Simulation summary

hydroxyl-terminated α-Al₂O₃(0001) at a bridging OH coverage of 15.3 nm⁻², C atom (in a molecule with no bond to the surface; bonded to 2 H and 2 C; one of 2 alike) of intact adsorbed BuPO3H2, coverage 0.73 per nm² by r2SCAN+rVV10 => carbon–hydrogen bond length 1.10 angstrom, d(C–C) 1.52 angstrom, height h above the top non-H atom of the adsorbate-free slab 6.7 angstrom
GaAl3P4 (space group P-43m), Li on Al's site, an ordered alloy by DFT-r2SCAN (remark: this charge state isn't settled) => net atomic charge of Li from Bader analysis, defect charge state 0 0.86 e
a-InGaZnO (In:Ga:Zn = 2:3:1), O atom (bonded to 2 In and 2 Zn at 2.00 to 2.21 Å), defect-free, quenched sample 5 by LAK on r2SCAN geometries (remark: such values missed their lab check; a learned potential made the glass) => ¹⁷O quadrupole coupling constant (C_Q) 1.98 MHz
amorphous In-Ga-Zn oxide (In:Ga:Zn = 2:1:2), Zn atom (with a share of the trapped electrons; neighbours O at 1.91 and 1.97 Å; nearest metal Ga at 2.49 Å; 1.5 Å from the defect) at an O vacancy (charge 0; the missing O was bonded to 2 In, 1 Ga and 1 Zn; nearest metals Zn at 1.5 Å, Ga at 1.6 Å, In at 2.7 Å, In at 2.7 Å and Zn at 3.2 Å) by DFT-r2SCAN (remark: not checked against measurements; a learned potential made the glass; with the core hole its sign may differ) => Zn 1s XPS binding energy shift (initial-state approximation) referenced to the mean of all Zn sites in the defect-free film 0.90 eV, initial-state zinc 1s core-electron binding energy minus that of the same atom without the defect 1.11 eV